How well do first-principles methods describe quasi-skutterudite Sr3Ir4Sn13?

### Band gap
| source | value | notes |
|---|---|---|
| expt. | 0 eV | Pr3Rh4Sn13 type, cP40, a metal, no gap |
| DFT-r2SCAN | 0.00 eV | calculated |